DFT results

Au2Be [I4/mmm] by PBEsol + Boltzmann transport (remark: the same calculation in r2SCAN missed its lab check) => EMFP at 295 K, ∥ a (ρλ product / phonon-limited resistivity) 12.8 nm, c-axis electron mean free path at 295 K, ρλ/ρph 12.6 nm, electron mean free path along [100], weighted by contribution to the current, at 295 K 13.7 nm, λe along c (current-weighted, T = 295 K) 12.8 nm
V [Im-3m] by RPBE + Boltzmann transport (remark: the mean free path is too short for Boltzmann transport to be reliable) => EMFP at 295 K (ρλ product / phonon-limited resistivity) 1.40 nm, current-weighted electron MFP at 295 K 1.60 nm
cubic Ag2ScAl [Fm-3m] by PBEsol + Boltzmann transport (remark: the same calculation in r2SCAN missed its lab check) => EMFP at 295 K (ρλ product / phonon-limited resistivity) 7.65 nm, current-weighted electron MFP at 295 K 8.28 nm
L12 NbZn3 by r2SCAN + Boltzmann transport (remark: this method missed its lab check) => EMFP at 295 K (ρλ product / phonon-limited resistivity) 13.0 nm, current-weighted electron MFP at 295 K 14.0 nm
CaAg [Cmcm] by PBEsol + Boltzmann transport (remark: the same calculation in r2SCAN missed its lab check) => EMFP at 295 K, ∥ a (ρλ product / phonon-limited resistivity) 12.2 nm, electron mean free path λ along b at 295 K, from the ρλ product and the phonon-limited resistivity 12.6 nm, c-axis electron mean free path at 295 K, ρλ/ρph 14.3 nm, electron mean free path along [100], weighted by contribution to the current, at 295 K 14.2 nm, current-weighted electron mean free path along the b axis at 295 K 14.8 nm, λe along c (current-weighted, T = 295 K) 15.5 nm
C14 ScOs2 by r2SCAN+SOC + Boltzmann transport (remark: the same calculation in r2SCAN missed its lab check; the mean free path is too short for Boltzmann transport to be reliable) => EMFP at 295 K, ∥ a (ρλ product / phonon-limited resistivity) 1.25 nm, c-axis electron mean free path at 295 K, ρλ/ρph 1.26 nm, electron mean free path along [100], weighted by contribution to the current, at 295 K 1.40 nm, λe along c (current-weighted, T = 295 K) 1.37 nm
Ni3Sn [P63/mmc] by r2SCAN+SOC + Boltzmann transport (remark: the same calculation in r2SCAN missed its lab check) => EMFP at 295 K, ∥ a (ρλ product / phonon-limited resistivity) 11.3 nm, c-axis electron mean free path at 295 K, ρλ/ρph 10.7 nm, electron mean free path along [100], weighted by contribution to the current, at 295 K 12.6 nm, λe along c (current-weighted, T = 295 K) 12.0 nm
orthorhombic Ni5Ga3 [Cmmm], a < b setting by PBEsol + Boltzmann transport (remark: the same calculation in r2SCAN missed its lab check) => EMFP at 295 K, ∥ a (ρλ product / phonon-limited resistivity) 9.66 nm, electron mean free path λ along b at 295 K, from the ρλ product and the phonon-limited resistivity 9.86 nm, c-axis electron mean free path at 295 K, ρλ/ρph 9.58 nm, electron mean free path along [100], weighted by contribution to the current, at 295 K 11.0 nm, current-weighted electron mean free path along the b axis at 295 K 11.1 nm, λe along c (current-weighted, T = 295 K) 10.5 nm